DFT (r2SCAN) gives RuSr3O6 (No. 12) (-1.5% strain along the [100] axis, no transverse cell relaxation) an average nearest-neighbor distance of 2.084 angstrom, a minimum first-shell distance around Sr of 2.395 angstrom and a longest Sr bond length in the first coordination shell of 2.560 angstrom.